| crystal | space group | system | functional | remark | electron effective mass [m₀] |
|---|---|---|---|---|---|
| SnPbHf2O6 | Amm2 | +2% (010) biaxial strain | GLLB-SC | - | 0.40 |
| Mg2CdZn3O6 | P3m1 | +3% biaxial (0001) strain at constant perpendicular cell length | PBE | - | 0.19 |
| Cu2ZnHfS4 | I-4 | -1% uniaxial deformation along [110] | PBE | - | 0.56 |
| Al4PAs3 | P-4m2 | - | PBE+D3(BJ) | - | 0.31 |
| Ba3SrTa2O9 | P6_3/mmc | -2.4% (10-10) biaxial strain | r²SCAN | doubtful | 1.16 |
| SbPbBiO6 | P312 | - | optB86b-vdW | - | 0.43 |
| Bi2WO6 | Aea2 | +0.8% uniaxial deformation along [001] | PBEsol | doubtful | 1.71 |
| Pb2ZnSSe2 | I-4m2 | - | PBEsol | - | 0.53 |
| SnGeSi14 | P-42m | - | vdW-DF-C09 | doubtful: the gap is so narrow that the bands may be inverted | 0.27 |
| CdBe4STe4 | Imm2 | - | PBE+D3(BJ) | doubtful | 0.40 |
| SbSBr | Pnma | - | PBE+D3 | - | 0.36 |
| Sc2InAlO6 | P-6m2 | P = 16 GPa | LDA | - | 0.63 |